compound; symmetry; method; lattice parameter a [Å]; b-axis length [Å]; cell length c [Å]; density [g cm⁻³]; mean NN distance [Å]; conventional unit cell angle β [degrees]
Y3Ru2Zn4; C2/m; r2SCAN meta-GGA; 10.85; 4.136; 8.606; 6.942; 2.665; 115.1